(100)-oriented cadmium diarsenide surface [#33], 10.3 Å thin film by GGA-PBEsol => electron affinity 3.62 eV